Computed values

PtW3 (Pm-3n, no. 223) / PBEsol / bulk modulus K: 324 GPa